Calculated properties

HgMgTe3Zn (space group Cm), (0 1 0) surface plane, 6.7 Å thick film by r²SCAN+D4 => ionization potential 5.47 eV